First-principles data

MnCo in Pm-3m by PBEsol -> volume per atom 11 Å³ per atom
HfSeS in P2/m by SevenNet-l3i5+D3(BJ) (machine-learned potential) -> volume per atom 23 Å³ per atom
ZrNb3C2N2 in P3m1 by PBEsol -> volume per atom 11 Å³ per atom
MgZn3O4 in Pm by r2SCAN -> volume per atom 12 Å³ per atom
CaMn2Se4 in Fd-3m by PBEsol (remark: not the ground state) -> volume per atom 24 Å³ per atom
In3SbAs2 in Cmc21 by MACE-MPA-0+D3(BJ) (machine-learned potential) -> volume per atom 31 Å³ per atom
InGaNAs in R3m by PBE -> volume per atom 20 Å³ per atom
AgCu2Sn in P21/m by LDA -> volume per atom 15 Å³ per atom